DFT results

Calculations on a Zn atom (bonded to 4 O; 3.45 Å from the defect) at interstitial H (charge -1; as H on metal; nearest metals Zn at 1.6 Å, In at 1.9 Å, Ga at 3.4 Å, Zn at 3.5 Å and Zn at 3.5 Å) in amorphous indium gallium zinc oxide with an atomic ratio of In:Ga:Zn = 2:1:2 with HSE06 on r²SCAN geometries (remark: such values missed their lab check; a learned potential made the glass; usually not the lowest form at this charge) yield a quadrupole coupling C_Q of ⁶⁷Zn of 24.0 MHz. With r2SCAN, we obtain for an In atom (bonded to 4 O; 3.92 Å from the defect) at an O vacancy holding one H (charge +1; as H on metal; the missing O was bonded to 4 In; nearest metals In at 2.0 Å, In at 2.3 Å, In at 2.5 Å, In at 2.9 Å and Zn at 3.4 Å) in a-InZnO (In:Zn = 5:1) (remark: such values missed their lab check, which had only other elements; a learned potential made the glass) a quadrupole coupling C_Q of ¹¹⁵In of 360 MHz and a field-gradient asymmetry η of 0.22. Calculations on an O atom (bonded to 4 Zn; 2.71 Å from the defect) at an O vacancy holding two H (charge +2; as one H on metal and a hydroxyl; the missing O was bonded to 1 Ga and 3 Zn; nearest metals Ga at 1.7 Å, Zn at 2.3 Å, Zn at 2.8 Å, Zn at 3.0 Å and Zn at 3.4 Å) in a-GaZnO (Ga:Zn = 1:2) with LAK on r²SCAN geometries (remark: such values missed their lab check; a learned potential made the glass; the sign means little, as η is near 1) yield a quadrupole coupling C_Q of ¹⁷O of 1.15 MHz. Calculations on Cl loss from adsorbed Al(CH3)2Cl to give Al(CH3)2* and Cl* on the Al/Sc termination of Al3Sc(111) after preadsorption of 5.2 I atoms nm⁻² (lateral cell area: 1.16 nm²) with harmonic transition-state theory on RPBE//rev-vdW-DF2 (remark: the layer rearranges into a higher form than its reference, and a lower one may exist; the saddle has no imaginary mode on a rigid slab; may be too fast, as any rise to the separated fragments isn't counted; the reactant is unbound in this method, so this means little) yield a log10 of the forward rate constant in s⁻¹ (200 °C) of 7.8, a log10 of the forward rate constant in s⁻¹ (300 °C) of 8.6 and a log10 of the forward rate constant in s⁻¹ (400 °C) of 9.2.